Simulation summary

Crystal & Symmetry & System & Theory & P-wave modulus (AMSET input) [GPa] \\
\hline
Ba3BiN & P63/mmc & temperature: 900, bands: hse06, carriers: holes, doping: 19 & strained cells' stresses (r²SCAN) & 46 \\